Calculated properties

ordered PtSe1.5Te0.5, nanosheet; rVV10; calculated widest gap near the Fermi level 0.217 eV; calculated gap between filled and empty levels 0.217 eV
In3Al2P4As (space group Imm2), (010) surface, 8.1 Å film; BEEF-vdW; ionization potential 5.45 eV
CaMgCu (space group P4/nmm), (100) surface, 8.5 Å film; r2SCAN meta-GGA; surface energy 0.78 J/m2
hexagonal Ir3VCa2 (space group No. 194); HSE06 hybrid DFT (remark: doubtful: it includes the strain energy of another functional's geometry); formation energy -0.48 eV/atom
monoclinic Zn2Ag2TeO6 (space group No. 12); r2SCAN meta-GGA; lattice constant a 5.334 Å; lattice constant b 9.180 Å; lattice constant c 6.297 Å
tetragonal ZnCu4La5 (space group No. 123), (110) facet, film thickness 5.1 Å; HSE06 hybrid DFT (remark: doubtful: it includes the strain energy of another functional's geometry); surface energy 0.80 J/m2
rhombohedral Al5PAsSb3 (space group No. 160); r2SCAN meta-GGA; hole mass (harmonic mean over directions) 0.250 m_e
tetragonal Cu2BaO2 (space group No. 141), Cd atom occupying a Cu lattice site, on 1 of 12 sublattice sites; DD-PBE0; calculated widest gap near the Fermi level 1.243 eV; calculated gap between filled and empty levels 1.010 eV; net spin moment of the cell 1 μB; largest spin moment on one atom 0.134 μB
CdHg2Zn2Se5 (space group Imm2), (010) surface, 8.3 Å film; HISS; calculated smallest direct gap 1.999 eV
monoclinic GaIn3PAs3 (space group No. 8), (010) facet, film thickness 8.4 Å; r2SCAN meta-GGA; electron affinity 3.87 eV
monoclinic Ga2In2BAs5 (space group No. 8), neutral In interstitial, relative to the pure elements, supercell of 50 atoms; PBEsol+D3 (remark: doubtful: it includes the strain energy of another functional's geometry); formation energy 1.24 eV
monoclinic ordered Hf0.5Zr0.5O2 (space group No. 7), (010) facet, film thickness 10.1 Å; MACE-MPA-0 (machine-learned potential); surface energy 1.50 J/m2
GaTa2C MAX phase, Ge atom occupying a C lattice site, on 1 of 8 sublattice sites; optB88-vdW; density of states within about 0.4 eV of the Fermi level 0.414 states/eV per atom
orthorhombic WNb11 (space group No. 71), (001) facet, film thickness 4.9 Å; HSE06 hybrid DFT; work function 3.60 eV
trigonal MnTlSbI6 (space group No. 149), (11-20) facet, film thickness 3.8 Å; DFT (PBEsol); electron affinity 4.27 eV
tetragonal Pt3YP (space group No. 107), neutral Y on the Pt site (12-fold site), 25-site supercell; r2SCAN meta-GGA; largest shift of a host atom 0.179 Å
WSrO4, slab model of the (010) surface, roughly 12 angstroms thick, using the ordered phase's crystallographic axes, outermost oxygen atoms replaced by sulfur; WC; calculated band gap 1.84 eV
monoclinic Ag6Ni3Sb2 (space group No. 12); PET-OMat-S (machine-learned potential); volume 16.8 Å³/atom
monoclinic AlGa2NP2 (space group No. 8), neutral Ga vacancy (site 1 of 4), relative to the pure elements, supercell of 36 atoms; rev-vdW-DF2 (remark: doubtful: it includes the strain energy of another functional's geometry); formation energy 0.95 eV
tetragonal CuSr2 (space group No. 140); HSEsol; density of states within about 0.2 eV of the Fermi level 0.689 states/eV per atom
La2CuAl3 (space group P63/mmc); r2SCAN meta-GGA; lattice constant a 5.810 Å; lattice constant c 8.745 Å
CrAl12, (001) film, about 8 Å thick, with Si for the outermost Al; r2SCAN meta-GGA; density of states within about 0.2 eV of the Fermi level 0.517 states/eV per atom
SnLiBr3, nanosheet; r2SCAN meta-GGA; lattice constant a 4.299 Å; lattice constant b 6.713 Å; height between the outermost atoms 8.318 Å
ferroelectric orthorhombic ZrO2, (110) facet, film thickness 3.6 Å; r2SCAN+D3(BJ)-ATM; ionization potential 6.06 eV